Calculated properties

Q: What does r2SCAN+rVV10 give for the reaction HCl(g) → Cl(surface) + 1/2 H2(g) on initially clean Au(100) after adsorption of 3.0 Cl atoms per nm² (1.34 nm² surface cell) (remark: this method missed its lab check)?
A: The average reaction energy from zero to this coverage is -0.64 eV.

Q: What does RPA@PBEsol//r2SCAN+rVV10 give for the reaction H(surface) + HI(g) → I(surface) + H2(g) on 4H-SiC(0001)–H (one H per topmost Si) after I substitution at 1.0 sites per nm² (0.98 nm² surface cell) (remark: r2SCAN+rVV10 missed its lab check on metals; on the hexagonally stacked one of this polytype's two terraces)?
A: The average reaction energy from zero to this coverage is -0.82 eV.